First-principles data

1. tetragonal Mg3Pt12Al [P4/mmm]: r2SCAN computed band gap 0.00 eV
2. tetragonal MgHgZn2S4 [I-42m]: HSE06 computed band gap 2.68 eV
3. pauflerite (vanadium(IV) oxide sulfate): HSE06 computed band gap 3.38 eV
4. rhombohedral Mg3ZnCl8 [R-3m]: HSE06 computed band gap 5.92 eV
5. KGaGeO4 [P31c]: HSE06 computed band gap 5.12 eV
6. tetragonal Cs2RbMn2Br7 [I4/mmm]: HSE06 computed band gap 4.43 eV
7. triclinic C15H13Br4NO4 [P-1]: r2SCAN+rVV10 computed band gap 2.60 eV
8. rhombohedral SrGa2SnO6 [R-3]: HSE06 computed band gap 4.87 eV